DFT results

DFT-PBEsol run on gallium aluminum phosphide Ga₂Al₃P₅ (space group Imm2), neutral antisite Ga on the Al sublattice (site 1 of 2), 30-atom cell finished: mean radial displacement of the defect's first coordination shell (positive outward) = -0.004 Å, maximum change in position of a host atom = 0.005 Å